DFT results

1. MgHg4STe4 (Imm2), (010) surface, 9.1 Å film: DFT (r2SCAN) IP 5.15 eV